First-principles data

Calculations on MnSnSe3 [R3] (+2% strain along [0001], no Poisson relaxation) with MACE-MPA-0 (machine-learned potential) yield an elastic strain energy of 1.576 meV/atom and a uniaxial stress σ (positive in tension) of 1.008 GPa.